At the PBEsol on HSE06 geometries level, Ni on Ti's site in rutile TiO2 [P42/mnm] (charge -2, spin 1, about D2h symmetry, nucleus: Ni with 6 O at 2.04 to 2.05 Å, part of the defect and with the most spin) (remark: transition-metal guests' couplings missed their lab check; the orbital term is left out, and may be large) shows a b(⁶¹Ni) (A∥ = a_iso + 2b) of -5.47 MHz.